- extra oxygen atom in an interstitial position near the Al$_{2}$O$_{3}$/SiC(0001) boundary (4H polytype), 5.0 Å into the 4H-SiC from interface 2 (4H-SiC C face (000$\bar{1}$) against Al$_{2}$O$_{3}$), q=+2 bonding 1 C + 2 Si, q=-2 bonding 3 Si: HSE06 (remark: one site in one model; involves a charge that breaks a bond of the interface's own; this method missed its lab check) C$\bar{1}$3 A$_{iso}$ for the atom with the most unpaired spin in the -1 charge state 94.1 MHz
- am-Ga$_{2}$O$_{3}$, O atom (bonded to 3 Ga; 3.16 Å from the defect) at an O vacancy holding two H (charge 0; as two H on metals; the missing O was bonded to 3 Ga; nearest metals Ga at 1.6 Å, Ga at 2.0 Å, Ga at 2.1 Å, Ga at 3.0 Å and Ga at 3.6 Å): LAK on r2SCAN geometries (remark: such values missed their lab check; a learned potential made the glass) NQCC C_Q for ¹⁷O 5.23 MHz
- the aqueous cleavage of the Si-N bond of SiF3-N(SiH3)2 (a cluster model of silicon nitride) by HF, no further explicit waters, etchant at 1 mol/L, associative path: ωB97M-V/SMD//B3LYP-D4 (remark: this method missed its lab check; the change with temperature is unreliable; ωB97M-V's Si-N barriers are far below those from measured etch rates) activation free energy at 80 °C (largest rise from the reactants or any earlier minimum) 102.7 kJ/mol, log₁₀(k$_{TST}$/s⁻¹) per bond (80 °C, [etchant] = 1 M) -2.3
- diamond cubic Si, Te$_{Si}$-In$_{Si}$ complex, charge state 0, total spin 1/2, approximate point group C3v: DD-PBE0 on HSE06 geometries (remark: the cell is far too small for this state) N↑ − N↓ summed over all In atoms 0.01 electrons, N↑ − N↓ summed over all Si atoms 0.96 electrons, N↑ − N↓ summed over all Te atoms 0.03 electrons
- m-ZrO$_{2}$($\bar{1}$11) surface, adsorbate-free, reaction Sn(NMe2)4 → Sn(NMe2)3* + NMe2* (dissociative adsorption), in-plane supercell area of 1.33 nm²: rev-vdW-DF2//r2SCAN+rVV10 (remark: not checked against measurements) E(pre-reaction complex) − E(surface) − E(gas-phase reactant) -2.79 eV, ΔE from reactants at infinite separation to product -2.45 eV, ΔE$_{r}$ (separated reactants → product) at the best site found -3.04 eV
- interstitial H near the interface of amorphous La2O3 on amorphous SiO2, 4.0 Å into the amorphous La2O3 from interface 1, bonded to 1 O at charge +2, bonded to 2 La at charge -1, Fermi level at the VBM of amorphous La2O3, against H2 molecules: HSE06 (remark: one site in one model; not converged with the cell's size; its depth differs with its charge; not checked against measurements) formation energy of the +2 charge state -4.11 eV
- bixbyite In$_{2}$O$_{3}$ in No. 206, Zr$_{In}$-Zn$_{In}$ complex, charge +1, spin 1/2, on the In site with 6 O at a mean 2.19 Å and the In site with 6 O at a mean 2.19 Å, about C1 symmetry, nucleus: Zn with 5 O at 2.05 to 2.18 Å, part of the defect, 2.67 Å from the atom with the most spin: DD-PBE0 on HSE06 geometries ⁶⁷Zn electric quadrupole coupling e²qQ/h -16.4 MHz, atomic spin population (Voronoi partitioning) 0.001 electrons
- reaction 3 HfCpCl3(g) + 11/2 (CH3)2NNH2(g) → Hf3N4(s) + 3 CpH(g) + 11/2 CH3NCH2(g) + 3/2 H2(g) + 1/2 N2(g) + 9 HCl(g) + 1/2 NH3(g): optB88-vdW//rev-vdW-DF2 (remark: this method missed its lab check, putting depositions too far uphill) reaction energy from total electronic energies 7.20 eV, Δ$_{r}$G at 200 °C, p$_{i}$ = 1 bar for every gas -2.28 eV, Δ$_{r}$G at 300 °C, p$_{i}$ = 1 bar for every gas -3.85 eV, Δ$_{r}$G at 400 °C, p$_{i}$ = 1 bar for every gas -5.43 eV